First-principles data

| formula | symmetry | system | theory | remark | result |
|---|---|---|---|---|---|
| tetragonal NaLiFe2P2 | No. 99 | Se at the P position (site 2 of 2), 1 in 8 | PBEsol | doubtful | N(E) within ~0.4 eV of EF 0.484 states/eV per atom |
| orthorhombic WMoRuNi | No. 47 | - | HSE06 | - | N(E) within ~0.4 eV of EF 0.453 states/eV per atom |
| monoclinic TiAu9 | No. 12 | Cd at the Au position (site 2 of 5), 1 in 27 | r2SCAN | - | N(E) within ~0.4 eV of EF 0.415 states/eV per atom |
| hexagonal Ca2Zn2SiGe | No. 187 | - | HSE06 | doubtful: the average over energy may be far from the value at the Fermi level itself, and can even change the other way | N(E) within ~0.4 eV of EF 0.191 states/eV per atom |
| triclinic MgTaZnSn | No. 2 | - | HSE06 | - | N(E) within ~0.4 eV of EF 0.431 states/eV per atom |
| rhombohedral Cd4SnS4Se | No. 160 | neutral Cd-site vacancy (site 1 of 4), 30-atom cell | r2SCAN+SOC | - | N(E) within ~0.4 eV of EF 0.148 states/eV per atom |
| monoclinic In6GaSb7 | No. 12 | Sn at the In position (site 1 of 3), 1 in 18 | LDA | - | N(E) within ~0.4 eV of EF 0.592 states/eV per atom |
| tetragonal Nb5Mo | No. 123 | Ti at the Nb position (site 1 of 3), 1 in 20 | PBEsol | - | N(E) within ~0.4 eV of EF 1.200 states/eV per atom |
| delta′-dititanium nitride | No. 141 | Mo at the Ti position, 1 in 20 | mBEEF | - | N(E) within ~0.4 eV of EF 0.494 states/eV per atom |
| tetragonal HgMoNiIr | No. 139 | - | r2SCAN | - | N(E) within ~0.4 eV of EF 0.582 states/eV per atom; Voigt–Reuss–Hill shear modulus 69.72 GPa; Young's modulus E in the Hill approximation 186.9 GPa; energy of mixing ΔE_mix (reference states: HgMoIr2 and HgMoNi2, both in space group P4/mmm) -8.174 meV/atom; ν_VRH 0.341; longitudinal sound velocity vl (polycrystalline) 4.380 km s⁻¹ |
| cubic Ti2NbSn | No. 225 | As at the Sn position, 1 in 8 | v2-sregTM | - | N(E) within ~0.4 eV of EF 0.740 states/eV per atom |
| tetragonal Rh2PdSb | No. 139 | neutral Sb-site vacancy, 32-atom cell | HSE12s | - | N(E) within ~0.4 eV of EF 0.758 states/eV per atom |
| tetragonal TaCu2Zn3 | No. 123 | - | HISS | - | N(E) within ~0.4 eV of EF 0.254 states/eV per atom |
| tetragonal Mg2Rh2Al | No. 127 | - | SOGGA | - | N(E) within ~0.4 eV of EF 0.283 states/eV per atom |
| cubic YAgCuIn | No. 216 | - | r2SCAN | - | N(E) within ~0.4 eV of EF 0.342 states/eV per atom |
| hexagonal WC | P-6m2 | Se substituting for C, 1 in 18 | SG4 | - | N(E) within ~0.4 eV of EF 0.123 states/eV per atom |
| CaSi2 | I41/amd | Cd substituting for Ca, 1 in 18 | LDA | - | N(E) within ~0.4 eV of EF 0.309 states/eV per atom |
| rhombohedral ZrTiV2N4 | No. 166 | P at the N position (next to 3 Ti and 3 Zr), 12.5% P | r2SCAN | - | N(E) within ~0.4 eV of EF 0.614 states/eV per atom |
| monoclinic InAu2Sb | No. 6 | neutral In-on-Au antisite defect (next to 2 Au, 2 In and 4 Sb), 32-atom cell | r2SCAN | - | N(E) within ~0.4 eV of EF 0.366 states/eV per atom |
| TaRuNiCu | Pmmm | Sc substituting for Ta, 1 in 8 | HSE06 | - | N(E) within ~0.4 eV of EF 0.214 states/eV per atom |
| hexagonal Ti4C3S | No. 194 | N at the C position (site 2 of 2), 5.56% N | TM | - | N(E) within ~0.4 eV of EF 0.311 states/eV per atom |
| trigonal FeCoAl | No. 156 | neutral Al-on-Co antisite defect (14-fold site), 36-atom cell | mBEEF | - | N(E) within ~0.4 eV of EF 0.594 states/eV per atom; spin polarization near the Fermi level -26.25 %; total magnetization of the cell 35.61 μB; maximum site-projected spin moment 2.762 μB |
| monoclinic Hf4AlGaN2 | No. 10 | - | PBEsol | - | N(E) within ~0.4 eV of EF 0.330 states/eV per atom; energy of mixing ΔE_mix (reference states: Hf2GaN and Hf2AlN, both in space group R-3m) 4.156 meV/atom |
| tetragonal TaRh2Al | No. 139 | - | PBEsol | - | N(E) within ~0.4 eV of EF 0.464 states/eV per atom |